low-density amorphous InGaZnO4 (5.24 g/cm³), O atom (bonded to 1 Ga and 2 Zn; to 1 In, 1 Ga and 2 Zn without the defect; 3.09 Å from the defect) at interstitial H (charge -1; as a hydroxyl; nearest metals Zn at 2.4 Å, Zn at 2.5 Å, Zn at 2.6 Å, In at 3.1 Å and Ga at 3.3 Å) by HSE06 on r2SCAN geometries (remark: such values missed their lab check; a learned potential made the glass; metals trap two of the electrons, and in HSE06 such forms are almost never as stable as charge +1; includes a lasting rearrangement of the glass) => quadrupole coupling C_Q of ¹⁷O 5.28 MHz